Calculated properties

Mo5W in Cmmm was studied in isotropic Eliashberg theory in r²SCAN, where its superconducting critical temperature Tc from the isotropic Eliashberg equations equals 0.3 K.
Within HSE, Ga2SrGe2O8 in P21/c is found to have a calculated smallest direct gap of 5.16 eV, a D_calc of 4.28 g/cm³ and an energy above the convex hull of competing phases of -36 meV atom⁻¹.
V3Ba2O9 in P21 was studied in HSE, where its calculated smallest direct gap equals 3.29 eV.
PtMgF6 in R-3 was studied in a fit to the RPA's screening (on r²SCAN's bands), where its inverse screening length equals 1.42 Å⁻¹.
Within r²SCAN, the (210) surface plane of LaBO3 (lanthanum borate) in Pnma is found to have an E_surf of 0.8 J m⁻².
Within r²SCAN+rVV10, Th4C3 in R-3m is found to have a heat of formation of -0.4 eV/atom. Experimentally, ThC0.75 (alloy, Fm-3m) has a formation enthalpy of -16.6 kcal/mol (298 K, oxygen bomb calorimetry).
Within Boltzmann equation in r²SCAN+U, β-lanthanum scandium borate in R32 (temperature: 300) is found to have a directionally averaged κL at 300 K (BTE, r2SCAN+U) of 2.80 W/(m K), a r2SCAN+U phonon thermal conductivity at 300 K in the direction of poorest heat conduction of 2.73 W/(m K), a lattice thermal conductivity anisotropy κ_max/κ_min at 300 K (r2SCAN+U) of 1.04, a mean phonon Γ/ω (r2SCAN+U, 300 K) of 2.7 % and a proportion of κ_lat due to intermode phonon tunnelling at 300 K (Boltzmann transport, r²SCAN+U) of 23.58 %. In the lab, LaSc3(BO3)4 (phase not stated) shows a thermal conductivity of 3.52 W/(m K) (undoped host).
wurtzite-derived Mg2SbN3 in Cmc21 was studied in r²SCAN, where its net magnetic moment μ equals 0.0 μ_B/atom.